First-principles data

| compound | space group | system | method | result |
|---|---|---|---|---|
| Sn₆S₂Se₃Te | C2/m | in the Pb₆S₂Se₃Te lattice | PBEsol | mean NN distance 2.894 Å; average Sn-site bond length (6 nearest neighbors) 3.055 Å |
| VZrTa₃N₅ | P3m1 | in the Ta₃NbVN₅ lattice | r²SCAN | mean NN distance 2.173 Å; average Zr-site bond length (6 nearest neighbors) 2.286 Å |
| chalcopyrite cadmium tin diphosphide | - | sheared by +4.5% between the [110] and [001] axes | HSE06 | mean NN distance 2.523 Å; shortest bond length from Sn to its first coordination sphere 2.502 Å; distance from Sn to its farthest first-shell neighbor 2.537 Å |
| barium calcium tungsten oxide | C2/m | under uniaxial strain of +2% in the [001] direction, other dimensions fixed | r²SCAN | mean NN distance 2.141 Å; shortest bond length from Ba to its first coordination sphere 2.797 Å; distance from Ba to its farthest first-shell neighbor 3.297 Å |